Simulation summary

1. a-InGaZnO (In:Ga:Zn = 1:3:2), O atom (bonded to 2 Ga and 1 Zn; 2.83 Å from the defect) at an O vacancy (charge +2; the missing O was bonded to 3 Ga; nearest metals Ga at 1.7 Å, Ga at 1.9 Å, Zn at 3.1 Å, Zn at 3.3 Å and Ga at 3.4 Å): r²SCAN (remark: such values missed their lab check; a learned potential made the glass; includes a lasting rearrangement of the glass; the sign means little, as η is near 1) ¹⁷O quadrupolar coupling constant C_Q -3.69 MHz, asymmetry parameter of the nuclear quadrupole interaction 0.95